Calculated properties

* zinc-blende SiC (3C, F-43m) containing 7.6×10²⁰ Ti atoms/cm³ in place of 1.56% of the Si atoms, periodic array of neutral dopants, at the undoped r2SCAN lattice, no spin-orbit coupling: HSE06 on r²SCAN geometries (remark: not checked against measurements) band centre of the lowest Ti d band within the conduction band, measured from the valence band maximum 3.94 eV, lowest Ti d level in the CB, bottom relative to E_VBM 3.60 eV, E_top − E_VBM of the lowest Ti d resonance in the conduction band 4.45 eV, occupation of the lowest Ti d level in the conduction band 0.0 %, share on Ti of the lowest Ti d level in the conduction band 61 %